P substituting for O (next to 2 Zr) in ZrTiO4 (space group Pmc21) (6.25% P) was studied in B3LYP, where its computed gap between filled and empty levels equals 2.249 eV, its net spin moment of the cell equals 1 μB and its largest spin moment on one atom equals 0.352 μB.